Compound & Space group & System & Method & Remark & Result \\
\hline
Si3GeSn2 & Imm2, orthorhombic & -1.6% uniaxial strain along [001] & GFN1-xTB (tight binding) & - & energy relative to the unstrained cell 0.841 meV/atom; uniaxial stress, positive in tension -0.801 GPa \\
Ta2Pt2SSe7 & Pm & +2.25% biaxial strain in the (001) plane & PBE+D3(BJ) & - & volume 21.1 Å³ per atom \\
MnCl2 (manganese(II) chloride) & C2/m, monoclinic & -3% biaxial strain in the (001) plane, other dimensions held & HSE & - & calculated band gap 4.60 eV \\
NiCu2Sn & P-6m2, hexagonal & - & PET-OMat-S (machine-learned potential) & - & lowest optical phonon at the zone centre (negative if imaginary) 91.61 cm⁻¹ \\
MgSnN2 & P3m1 & - & GGA-PBEsol & - & shear modulus (Hill average) 57.37 GPa; Young's modulus (Hill average) 148.9 GPa; elastic constant C11 217.8 GPa; elastic constant C12 93.81 GPa; elastic constant C13 71.56 GPa; elastic constant C33 199.0 GPa \\
K2TaSbO6 & P4/mmm, tetragonal & +1% uniaxial strain along [110] & HSE06@PBE & - & calculated smallest direct gap 3.027 eV \\
Mn2ZrTiO6 & R3, rhombohedral & - & SevenNet-l3i5 (machine-learned potential) & - & volume 12.0 Å³ per atom \\
ZrN (zirconium nitride) & P6_3/mmc, hexagonal & -1.5% biaxial strain in the (0001) plane & r²SCAN & - & density of states within about 0.2 eV of the Fermi level 0.267 states/eV per atom \\
CaWO3 & Pm-3m & - & DFT-LDA & - & density of states within about 0.2 eV of the Fermi level 0.328 states/eV per atom \\
YSbO4 & I41/amd & - & MACE-MPA-0 (machine-learned potential) & without LO-TO splitting & highest zone-center phonon 768 cm⁻¹ \\
Pt2SSe3 & - & 2D sheet, +2% biaxial strain in its plane & GGA-PBE & - & calculated smallest direct gap 1.389 eV \\
MoB2 (molybdenum diboride) & P6_3/mmc, hexagonal & at 16 GPa & GGA-PBE & - & density of states within about 0.4 eV of the Fermi level 0.276 states/eV per atom \\
TaNbN & P4/nmm & -2% biaxial strain in the (110) plane & GGA-PBE & - & density of states within about 0.2 eV of the Fermi level 0.496 states/eV per atom \\
Ge2CO6 & C222, orthorhombic & - & AM05 & doubtful & hole mass (harmonic mean over directions) 3.284 m_e \\
LiLaW2O8 (lithium lanthanum tungstate) & I-4, tetragonal & - & RPBE & - & calculated smallest direct gap 4.106 eV \\
RbNaHI & P4mm, tetragonal & - & revPBE & - & volume 37.7 Å³ per atom \\